Computed values

vdW-DF3-opt2 gives an In dopant on a Ti site (In_Ti) in D019 Ti₃Al (1 out of 18) a calculated HOMO-LUMO gap of 0.000 eV.
r2SCAN+D3(BJ) gives neutral antisite Se on the Pt sublattice (Se_Pt) (site 2 of 5) in ordered PtS₀.₈Se₁.₂ [P3m1] (calculated in a cell of 60 atoms) a calculated HOMO-LUMO gap of 0.079 eV.